* Ni (nickel) in Fm$\bar{3}$m, No. 225, stretched along [211], otherwise unconstrained: PBEsol (remark: past the first instability in PBEsol) total magnetisation of a 1-atom cell strained 10% in tension 0.63 Bohr magnetons, total magnetisation of a 1-atom cell strained 12.5% in tension 0.63 Bohr magnetons, total magnetisation of a 1-atom cell strained 15% in tension 0.63 Bohr magnetons, total magnetisation of a 1-atom cell strained 17.5% in tension 0.62 Bohr magnetons, total magnetisation of a 1-atom cell strained 20% in tension 0.62 Bohr magnetons, total magnetisation of a 1-atom cell strained 22.5% in tension 0.61 Bohr magnetons